Computed values

Formula	System	Method	Remark	Intrinsic-atomic-orbital (IAO) charge of Si (ground state) [e]
SiO2 on Si(001) under 1.5% biaxial tension	Si atom (bonded to 4 O at 1.53 to 1.70 Å; 1.5 Å from the defect's centre; 4.0 Å into the amorphous SiO2 from the interface) at an O dangling bond (backed by one Si) (charge -1; 5.5 Å into the amorphous SiO2 from the interface) in a stack	DFT-HSE06	one small model of the interface	1.73